Simulation summary

compound; space group; case; functional; remark; result
YAl3N4; Pmmm, No. 47; -; HSEsol; -; calculated band gap E_g 2.73 eV
Bi2O2Se; I4/mmm, No. 139; neutral selenium-site vacancy, supercell of 25 atoms; PBE0; doubtful; calculated largest energy gap near the Fermi level 1.049 eV
cuprite (Cu2O); -; (111) slab, film thickness 9.9 Å; GGA-PBE; -; specific surface energy 0.74 J/m2
ZrO2; P4_2/nmc, No. 137; titanium replacing zirconium, 1/8 substitution; SevenNet-l3i5 (machine-learned potential); -; substitution energy E_sub 1.12 eV